First-principles data

We ran PBE on W Σ5(210) with B and found that its work of separation W_sep is 5.49 J/m^2, its solute embrittlement potency (EP) is -1.03 eV per solute, its E_seg (weakest-bound solute) is -4.37 eV and its GB excess volume is 0.480 angstrom.

When the Σ5(210) symmetric tilt grain boundary of Cu doped with Y is calculated with PBE, the work of separation W_sep is 2.49 J/m^2, the GB segregation energy is -1.82 eV per solute, the E_seg (weakest-bound solute) is -1.82 eV and the GB excess volume is 1.09 angstrom.

We ran PBE on the Σ5(210) symmetric tilt grain boundary of Cu doped with Ag and found that its work of separation W_sep is 2.22 J/m^2, its GB segregation energy is -0.543 eV per solute, its solute embrittlement potency (EP) is 0.234 eV per solute and its E_seg (weakest-bound solute) is -0.543 eV.

We ran PBE on the CoSi2–Si junction (type B, Ni layer first, doping density N = 2.5 × 10²⁰ cm⁻³) and found that its work of separation W_sep is 2.36 J/m^2, its depth of the Fermi level E_F inside the slab's energy bands is 0.00 eV and its log₁₀ ρ_c (p-type) is -9.03 Ω cm².

When the Σ5(210) symmetric tilt grain boundary of Ag doped with Y is calculated with PBE, the work of separation W_sep is 1.51 J/m^2, the E_seg (weakest-bound solute) is -0.771 eV and the GB excess volume is 0.933 angstrom.

When Cu Σ5(100) twist GB + Al + Zr is calculated with PBE, the work of separation W_sep is 2.56 J/m^2, the GB segregation energy is -0.550 eV per solute, the solute embrittlement potency (EP) is -0.305 eV per solute and the E_seg (weakest-bound solute) is -0.125 eV.

When the type-A NiSi2/Si interface with 1/3 ML of B in plane 1 and a doping concentration of 2.5 × 10²⁰ cm⁻³ is calculated with PBEsol, the work of separation W_sep is 2.62 J/m^2 and the depth of the Fermi level E_F inside the slab's energy bands is 0.061 eV.

We ran PBE on Zr3Si5 on Si, 3/3 Al in plane 1, doped to 3 × 10²⁰ cm⁻³ and found that its work of separation W_sep is 2.09 J/m^2.